Computed values

DFT-r2SCAN run on TiC (titanium carbide) (Fm-3m), S at a vacancy trap on the Ti sublattice, S surrounded by 5 Ti and 6 C, with matrix C pushed off the regular sites finished: S vibrational energy ħω (lowest of three modes, frozen host lattice) = 47 meV, energy quantum of the second-highest of the three localised sulfur vibrations with the host held fixed = 56 meV, highest vibrational mode energy ħω of S (host atoms fixed) = 56 meV
RPBE run on Ni (Fm-3m), S migration by the interstitial mechanism, ferromagnetic, at the highest saddle for diffusion in three dimensions, S next to 6 Ni finished: lower local-mode energy ħω_⊥ of sulfur transverse to the path (frozen host) = 32 meV, ħω of S (stiffer of two modes perpendicular to the path, fixed host) = 75 meV
DFT-r2SCAN run on Ni3Si (nickel silicide) (Pm-3m), S at a vacancy trap on the Si sublattice, S at a site neighboring 12 Ni finished: S vibrational energy ħω (lowest of three modes, frozen host lattice) = 13 meV, energy quantum of the second-highest of the three localised sulfur vibrations with the host held fixed = 13 meV, highest vibrational mode energy ħω of S (host atoms fixed) = 13 meV
DFT-r2SCAN run on ZrSi2 (Cmcm), S trapped at a vacancy of Zr, S next to 2 Si and 5 Zr, host Si displaced off the lattice sites finished: S vibrational energy ħω (lowest of three modes, frozen host lattice) = 25 meV, energy quantum of the second-highest of the three localised sulfur vibrations with the host held fixed = 28 meV, highest vibrational mode energy ħω of S (host atoms fixed) = 29 meV